Simulation summary

Within r²SCAN, Ti substituting for Sc in Sc2SbBi (P63/mmc) (1 in 16) is found to have an electronic density of states near the Fermi level (within about 0.4 eV) of 0.334 states/eV per atom.